[DFT-r2SCAN] Fr2Be3S4 in Ibam: electron density of states mass = 0.48 m_e, effective density of conduction states at 300 K = 8.4e+18 per cm³, distance to the next conduction band = 0.56 eV, hole mass = 2.6 m_e, hole density of states mass = 2.9 m_e, effective density of valence states at 300 K = 1.2e+20 per cm³
[DFT-r2SCAN] monoclinic EuGdAl3O7 in P21: electron density of states mass = 0.44 m_e, effective density of conduction states at 300 K = 7.3e+18 per cm³, distance to the next conduction band of its spin = 0.13 eV, distance to the conduction bottom of the other spin = 0.07 eV, hole density of states mass = 44 m_e, effective density of valence states at 300 K = 7.4e+21 per cm³
[r²SCAN+rVV10] orthorhombic RbLiBrCl in Cmcm: electron density of states mass = 0.40 m_e, effective density of conduction states at 300 K = 6.3e+18 per cm³, distance to the next conduction band = 1.47 eV, hole mass = 2.2 m_e, hole density of states mass = 2.2 m_e, effective density of valence states at 300 K = 8.4e+19 per cm³
[r²SCAN+rVV10] monoclinic K2PmBiSe4 in P2/m: electron density of states mass = 0.69 m_e, effective density of conduction states at 300 K = 1.4e+19 per cm³, distance to the next conduction band = 0.45 eV, hole mass = 1.1 m_e, hole density of states mass = 3.3 m_e, effective density of valence states at 300 K = 1.5e+20 per cm³
[r²SCAN+rVV10] BaAlSbSe4 in P21/m: electron density of states mass = 2.3 m_e, effective density of conduction states at 300 K = 8.6e+19 per cm³, distance to the next conduction band = 0.16 eV, hole mass = 1.2 m_e, hole density of states mass = 1.6 m_e, effective density of valence states at 300 K = 4.9e+19 per cm³
[r²SCAN+rVV10] rhombohedral BiAuIn4Se8 in R3m: electron density of states mass = 0.37 m_e, effective density of conduction states at 300 K = 5.7e+18 per cm³, distance to the next conduction band = 0.71 eV, hole mass = 1.4 m_e, hole density of states mass = 7.8 m_e, effective density of valence states at 300 K = 5.5e+20 per cm³
[r²SCAN+rVV10] monoclinic Sr2Sb3 in P21/c: electron density of states mass = 1.1 m_e, effective density of conduction states at 300 K = 2.8e+19 per cm³, distance to the next conduction band = 0.00 eV, hole mass = 0.40 m_e, hole density of states mass = 0.66 m_e, effective density of valence states at 300 K = 1.3e+19 per cm³
[r²SCAN+rVV10] monoclinic ordered Cs0.4Na0.6Br in C2/m: electron density of states mass = 0.36 m_e, effective density of conduction states at 300 K = 5.5e+18 per cm³, distance to the next conduction band = 1.19 eV, hole mass = 3.0 m_e, hole density of states mass = 4.7 m_e, effective density of valence states at 300 K = 2.6e+20 per cm³
[DFT-r2SCAN] tetragonal KNaEuTaO5 in P4/nmm: electron density of states mass = 11 m_e, effective density of conduction states at 300 K = 8.8e+20 per cm³, distance to the next conduction band of its spin = 3.67 eV, hole mass = 5.8 m_e, hole density of states mass = 10 m_e, effective density of valence states at 300 K = 8.3e+20 per cm³
[r²SCAN+U] cubic Sr4MnSn3O12 in Im-3m: electron density of states mass = 3.9 m_e, effective density of conduction states at 300 K = 1.9e+20 per cm³, distance to the next conduction band of its spin = 0.00 eV, hole mass = 2.5 m_e, hole density of states mass = 5.1 m_e, effective density of valence states at 300 K = 2.9e+20 per cm³
[r²SCAN+rVV10] monoclinic Rb2SrCaBr6 in P21/c: electron density of states mass = 0.35 m_e, effective density of conduction states at 300 K = 5.3e+18 per cm³, distance to the next conduction band = 0.53 eV, hole mass = 9.2 m_e, hole density of states mass = 9.2 m_e, effective density of valence states at 300 K = 7e+20 per cm³
[r²SCAN+U+rVV10] triclinic NaIn2TiI6 in P1: electron density of states mass = 2.4 m_e, effective density of conduction states at 300 K = 9.2e+19 per cm³, distance to the next conduction band of its spin = 0.08 eV, distance to the conduction bottom of the other spin = 0.72 eV, hole mass = 3.0 m_e, hole density of states mass = 3.0 m_e